Au₄Rb₃Fr (R3̄m) | r²SCAN shifted to the HSE06 gap | calculated absorption edge offset above Eg: 1.35 eV | absorption threshold for vertical transitions at α = 10 μm⁻¹: 2.11 eV | α at 589 nm (direct transitions only): 9.8 per μm | ideal PCE at 0.5 μm absorber thickness (direct transitions only): 3.9 %
MgZrN2 (Pnma) | DFT-r2SCAN | conduction-band density-of-states effective mass: 1.1 m_0 | conduction-band effective DOS at 300 K: 3e+19 cm⁻³ | energy separation to the next conduction band: 0.21 eV | mh: 0.49 m_0 | valence-band density-of-states effective mass: 0.71 m_0 | valence band effective density of states Nv at 300 K: 1.5e+19 cm⁻³
LaAu6Al (P4/mmm) | DFT-r2SCAN | volume-normalised absorption cross-section of a small spherical particle in water over 400–700 nm: 26 μm²/μm³ | volume-normalised absorption cross-section of a small spherical particle in water over 700–1350 nm: 3.8 μm²/μm³
IrHo (Pm3̄m) | DFT-r2SCAN | real relative permittivity (n² − k²) at 633 nm: -9.9 | imaginary part of the dielectric function at 633 nm: 12